DFT results

* NaScO2 (space group P63/mmc): DFT-PBEsol K0 110 GPa
* tantalum(V) fluoride (space group P4/n): r2SCAN+D3(BJ) calculated bandgap 5.9 eV
* Hf₃Si₃N₈ (space group C2): DFT-HSE06 V/N 12 Å^3/atom
* Y₂OsPt₃Si₄ (space group P4̄m2): DFT-PBEsol K0 182 GPa
* Sr₂PtH₄ (space group I4/mmm): SevenNet-l3i5+D3(BJ) (machine-learned potential) c44 21.31 GPa, Poisson's ratio from the Hill-averaged bulk and shear moduli 0.266, longitudinal wave velocity of the polycrystalline aggregate 3.413 km/s, polycrystalline transverse sound velocity 1.929 km/s, ΘD (elastic) 264.3 K
* CrFe₅Al₄ (space group P4/mmm), +2.25% uniaxial strain along [001]: MACE-MPA-0 (machine-learned potential) V/N 12 Å^3/atom
* PbMgSn₂Se₄ (space group Cmmm): MACE-MPA-0 (machine-learned potential) V/N 27 Å^3/atom
* Zr₈Co₂N (space group C2/m), +1.2% uniaxial strain along [010]: SevenNet-0 (machine-learned potential) strain energy 0.635 meV per atom, σ (uniaxial, tension positive) 0.903 GPa
* LaRuSnSi (space group P21/m): MACE-MPA-0 (machine-learned potential) E_f -0.8 eV/atom
* SrCu₂O₄ (space group I4₁/a), +3.6% shear strain between [110] and [001]: DFT-r2SCAN (remark: doubtful: two programs disagree under PBEsol) conduction-band effective mass 5.84 m_0
* C₂H₄N₂Te₂ (space group P2₁/c): HSE06+D3 volumetric mass density 3.130 g/cm3, average distance from each atom to its closest neighbor 1.248 Å, unit-cell edge length a 4.449 Å, b-axis length 8.988 Å, unit-cell parameter c 8.733 Å, angle β between the conventional lattice vectors a and c 108.9 deg
* HgMg₂Zn₂STe₄ (space group P1), on the lattice of HgZn2Cd2STe4: B1WC calculated bandgap 1.8 eV
* Mo₂RhPt (space group Cmmm), +6.75% shear strain between [100] and [010]: DFT-r2SCAN average distance from each atom to its closest neighbor 2.715 Å, shortest Pt–X distance (X in the first shell) 2.715 Å, longest Pt–neighbour distance in the first coordination sphere 2.850 Å
* Mg₃SnSi₂O₈ (space group C2/m), -2% biaxial strain in the (100) plane: DFT-PBEsol strain energy 5.752 meV per atom, average in-plane stress (σxx + σyy)/2 (tensile > 0) -3.679 GPa
* MnCo₃ (space group P6₃/mmc), +2% biaxial strain in the (0001) plane, other dimensions held: DFT-PBEsol calculated bandgap 0.0 eV
* LiLa2OsO6 (space group P21/c): SevenNet-0 (machine-learned potential) V/N 13 Å^3/atom
* Ag₈Pd (space group P3̄m1): DFT-r2SCAN E_f 0.0 eV/atom
* Ru₅NiSi₆ (space group C2/m), -2% uniaxial strain along [010]: DFT-r2SCAN longest Ni–neighbour distance in the first coordination sphere 2.502 Å, mean lateral strain ε_lat 0.838 %
* NbMo3CN3 (space group P3m1), +2.4% biaxial strain in the (0001) plane: DFT-HSE06 calculated bandgap 0.0 eV
* B2 uranium monoarsenide: DFT-HSE06 calculated bandgap 0.0 eV; vs experimental value: UAs (Fm-3m): band gap 0 eV (a metal, no gap)
* LaHfAgN (space group Cmcm): DFT-PBEsol near-Fermi-level density of states (DOS, window half-width ≈ 0.2 eV) 0.489 states/eV per atom
* BaSrAl₄S₈ (space group C222), +1% biaxial strain in the (100) plane: DFT-HSE06 calculated direct gap Eg,dir 4.918 eV, strain energy 0.945 meV per atom, average in-plane stress (σxx + σyy)/2 (tensile > 0) 0.663 GPa
* MgF2 (space group Cmce): DFT-PBEsol conduction-band effective mass 0.56 m_0
* BaSrCu3O5 (space group Pm): DFT-r2SCAN V/N 14 Å^3/atom
* NbSn2Se2S4 (space group C2/m), +1.5% biaxial strain in the (001) plane: HSEsol calculated bandgap 0.0 eV
* TiMo3V2N6 (space group P3m1): PET-OMat-S (machine-learned potential) E_f -0.9 eV/atom
* Ti₈InC₄ (space group I4/m): GFN1-xTB (tight binding) V/N 12 Å^3/atom
* LaCrCl2F4 (space group I4/mmm): HSE12s largest atomic spin magnetic moment 2.897 μ_B
* Cs4Pb4I3Cl9 (space group Pm), +3% biaxial strain in the (100) plane: DFT-r2SCAN longest Pb–neighbour distance in the first coordination sphere 3.466 Å, relative change in the (100) interplanar spacing -3.075 %
* C₁₀H₁₂Cl₂AgN₄O₂ (space group P1̄), at 1.5 GPa: r2SCAN+D3(BJ)-ATM V/N 10 Å^3/atom
* In5Ga3As8 (space group Pm): DFT-r2SCAN volumetric mass density 5.455 g/cm3, average distance from each atom to its closest neighbor 2.525 Å, unit-cell edge length a 8.421 Å, b-axis length 4.206 Å, unit-cell parameter c 11.88 Å, angle β between the conventional lattice vectors a and c 90.07 deg
* V₂Rh₃ (space group I4/mmm): MACE-MPA-0 (machine-learned potential) (remark: without LO-TO splitting) ω_max(Γ) 245 cm^-1